| formula | theory | calculated lowest direct band-to-band transition energy minus band gap in DD-RSH-CAM [eV] |
|---|---|---|
| cubic carnegieite NaAlSiO4 | DD-RSH-CAM | 0.05 |